At the PBEsol ΔSCF on r2SCAN+rVV10 geometries level, a surface Si atom (bonded to Si and 2 Ge, and to Cl and Ti of the adsorbate; 0.7 Å below the adsorbate-free surface's top heavy atom) beside reacted TiCl4 (split into Cl3Ti (on Ge and Si) and Cl (on Si)) on bare Si0.5Ge0.5(100) slab with surface dimers buckled in a p(2 × 2) pattern (adsorption density 0.82 nm⁻²) (remark: its lab check passed, but had no case like this; one random arrangement of the alloy; other products may be lower) shows a core-level Si 2p3/2 binding energy (from the vacuum level of the adsorbate-free surface, calibrated to one measured line) of 105.07 eV and a core-level Si 2p3/2 binding-energy shift (relative to the substrate's own line) of 0.77 eV.
According to RPBE ΔSCF on r2SCAN+rVV10 geometries, a Si atom (in C4H12NSi; bonded to 2 H and N, and to N of the surface) of the adsorbed product of the step SiH2(NEt2)2 → SiH2(NEt2)* + NEt2* on bare, unpassivated (100) TiN (adsorption density 0.86 nm⁻²) (remark: its lab check passed, but had no case like this; the program warned about the relaxation's electronic state; the product may have lower forms; the hole is probably overscreened in this small cell) has a core-level Si 2p3/2 binding energy (from the Fermi level, calibrated to one measured line) of 101.92 eV.
At the r2SCAN ΔSCF on r2SCAN+rVV10 geometries level, a surface Si atom (bonded to H and 3 Si; 1.1 Å below the adsorbate-free surface's top heavy atom) beside reacted EtSH (split into C2H5S (on Si) and H (on Si)) on adsorbate-free Si(111) (2×2) surface with adatoms and rest atoms (adsorption density 0.65 nm⁻²) (remark: its lab check passed, but had no case like this; the real surface's full reconstruction is left out; other products may be lower) shows a core-level Si 2p3/2 binding energy (from the vacuum level of the adsorbate-free surface, calibrated to one measured line) of 104.30 eV, a core-level Si 2p3/2 binding-energy shift (relative to the substrate's own line) of 0.22 eV, an initial-state part of the Si 2p3/2 shift (relative to the substrate's own line) of -0.09 eV and a final-state (screening) part of the Si 2p3/2 shift (relative to the substrate's own line) of 0.31 eV.
At the r2SCAN ΔSCF on r2SCAN+rVV10 geometries level, a Si atom (in SiH2; bonded to 2 H, and to 2 O of the surface) of the adsorbed product of the step SiH3* → SiH2* + H* (earlier: SiH3(NiPr2) dissociates at its bond to NiPr2) on TiO2(101) (anatase, clean surface) (adsorption density 0.86 nm⁻²) (remark: its lab check passed, but had no case like this; the product may have lower forms) shows a core-level Si 2p3/2 binding energy (from the vacuum level of the adsorbate-free surface, calibrated to one measured line) of 107.00 eV.